DFT (r2SCAN) run on alpha-magnesium finished: r2SCAN plasma frequency = 7.38 eV, 300 K resistivity of 8-nm-wide square nanowires calculated with the r²SCAN functional = 13.4 μΩ·cm, ρph(77 K) from Ziman's formula with r2SCAN = 0.52 μΩ·cm, r2SCAN phonon-limited TCR at room temperature = 0.376 % per K, r2SCAN Drude scattering time τ at room temperature = 21.7 fs, ρ_max/ρ_min over crystal directions = 1.19